DFT results

r2SCAN+rVV10 run on thallium strontium scandium bromide TlSr2ScBr8 (P2/m) finished: average Bader charge of Tl = 0.70 e, average Bader charge of Sr = 1.60 e, average Bader charge of Sc = 1.94 e, average Bader charge of Br = -0.73 e
r2SCAN meta-GGA run on barium aluminum germanide Ba10Al3Ge7 (P6_3/mcm) finished: average Bader charge of Ba = 1.15 e, average Bader charge of Al = 1.04 e, average Bader charge of Ge = -2.07 e
r2SCAN meta-GGA run on NaLiZnF4 (Cmcm) finished: average Bader charge of Na = 0.90 e, average Bader charge of Li = 0.91 e, average Bader charge of Zn = 1.46 e, average Bader charge of F = -0.82 e
r2SCAN meta-GGA run on Y2Au3Ga6 intermetallic (P-62m) finished: average Bader charge of Y = 1.82 e, average Bader charge of Au = -1.51 e, average Bader charge of Ga = 0.15 e